First-principles data

compound	method	remark	adsorption energy (negative if bound) [eV]	formation energy (against Pt(s), HCl(g) and H2(g)) [eV]
PtCl2 adsorbed on Si-terminated PtSi(011) (axes b < a < c)	r2SCAN+rVV10//rev-vdW-DF2	the same calculation in rev-vdW-DF2 missed its lab check	-4.82	-1.92